DFT results

Task: estimate the ωB97M-V//ωB97X-D3(BJ) result for gaseous Ni(Me-amd)2⁺ (cation of: bis(N,N'-dimethylacetamidinato)nickel).
Answer: ground-state spin multiplicity 2

Q: What does ωB97M-V//ωB97X-D3(BJ) give for gaseous Mo(CH3O)F4?
A: The ground-state spin multiplicity is 2.

Q: What does ωB97M-V//ωB97X-D3(BJ) give for gaseous Re(OOH)F5?
A: The ground-state spin multiplicity is 2.

Task: estimate the ωB97M-V//ωB97X-D3(BJ) result for gaseous CuO(hfac) (hfac: hexafluoroacetylacetonate).
Answer: ground-state spin multiplicity 3

Task: estimate the ωB97M-V//ωB97X-D3(BJ) result for gaseous Cr(C2H4)(CO)5⁻ (in loosely held pieces, anion of: pentacarbonyl(ethylene)chromium).
Answer: ground-state spin multiplicity 2

Q: What does ωB97M-V//ωB97X-D3(BJ) give for gaseous V(N(CH3)2)3(CH3O)?
A: The ground-state spin multiplicity is 2.